compound & space group & method & atomic volume [Å³/atom] \\
\hline
intermetallic Hf$_{5}$NiSn$_{3}$ & P6$_{3}$/mcm & r²SCAN & 20.3 \\
SrY2ThO6 & P3m1 & r²SCAN & 15.0 \\